According to SCAN+rVV10, Hf2InW (space group P4/mmm, no. 123) has a formation energy of -0.23 eV per atom.
At the r²SCAN level, Ba2CaH6 (space group P-3m1, no. 164) shows a formation energy of -0.60 eV per atom.
According to LDA, Pb3S2Se (space group I4/mmm) (remark: doubtful: it includes the strain energy of another functional's geometry) has a formation energy of -0.56 eV per atom.
According to PET-OMat-S (machine-learned potential), InAl3P3As (space group P3m1) has a formation energy of -0.47 eV per atom.
At the HSE06+D3(BJ) level, AgAlSSe (space group Pm) shows a formation energy of -0.64 eV per atom.
At the SevenNet-l3i5 (machine-learned potential) level, Al2Ga2N5Sc (space group R3m, no. 160) shows a formation energy of -1.05 eV per atom.
According to r2SCAN+SOC, CaPbTe2 (space group P4/mmm, no. 123) (remark: doubtful: it includes the strain energy of another functional's geometry) has a formation energy of -1.17 eV per atom.
At the r²SCAN level, BaCdInPt2 (space group F222, no. 22) shows a formation energy of -0.72 eV per atom.
At the HSE06 level, Al3P2Sb (space group Cm, no. 8) shows a formation energy of -0.52 eV per atom.
According to PET-MAD-S 1.6 (machine-learned potential), GeLi2MgTe4 (space group I-4, no. 82) has a formation energy of -0.75 eV per atom.
According to MACE-MPA-0 (machine-learned potential), Sc3SeTe2 (space group Immm, no. 71) has a formation energy of -1.29 eV per atom.
At the PBEsol level, MgSc2Zn (space group P4/mmm, no. 123) shows a formation energy of -0.20 eV per atom.